First-principles data

According to r2SCAN+rVV10, rhombohedral GeSb2S4 [R-3m, #166] (under biaxial strain of -3% in the (0001) plane, other dimensions fixed) has a calculated minimum vertical band gap of 0.452 eV.

At the hybrid DFT (HSE06) level, orthorhombic RbTlInNbTe4 [I222, #23] (lattice parameters set to CsTlInNbTe4 values) shows a calculated minimum vertical band gap of 1.814 eV.